Q: What does revPBE+D3(BJ) give for a neutral missing Se atom (VSe) in a sheet of gallium selenide (36-atom cell)?
A: The electron affinity is 4.4 eV.

Task: estimate the GGA-PBE result for a neutral missing Co atom (VCo) (site 1 of 2) in NiCo3Si8 (Cmmm) (24-atom cell).
Answer: density of states within about 0.4 eV of the Fermi level 0.288 states/eV per atom